First-principles data

Compound, Functional, log10 of the forward rate coefficient in s⁻¹ at 200 °C, log10 of the forward rate coefficient in s⁻¹ at 300 °C, log10 of the forward rate coefficient in s⁻¹ at 400 °C, "log10(k_rev/s⁻¹) at 300 °C, per site at unit coverages"
cyclo[C(CHC)CHCHCHCH]* → cyclo[C(CC)CHCHCHCH]* + H* on Al/Ru-terminated RuAl(110), harmonic transition-state theory on RPBE//rev-vdW-DF2, 5.4, 6.8, 7.7, 7.3